Computed values

Calculations on an O vacancy with added H near the interface of SiO₂ on the polar faces of 4H-SiC (3.1 Å from interface 1 on the amorphous SiO₂ side, Si-face (0001) 4H-SiC/SiO₂ interface) with HSE06 (remark: one site in one model; this method missed its lab check) yield a +1/0 trap level above the valence band edge of 4H-SiC of 2.56 eV.